Compound, Symmetry, System, Method, Remark, Result
GaP, F-43m, "Ge migration by the interstitial mechanism, zinc-blende, charge +2", HSE06, -, three-dimensional migration energy 1.32 eV
3C-silicon carbide, -, "migration of the bromine interstitial, charge state +1", CCSD(T) embedded in RPA+, "r2SCAN's barrier changed by -0.31 eV from the smaller supercell to the larger, so it may not be converged in the cell's size; In r2SCAN a form with the displaced host atom further from the guest, or the host further rearranged, lies up to 0.4 eV below the lowest compact form; The region's orbitals weren't clearly set apart from the rest in both structures, so the two regions may not be alike; this method missed its lab check", three-dimensional diffusion barrier 1.51 eV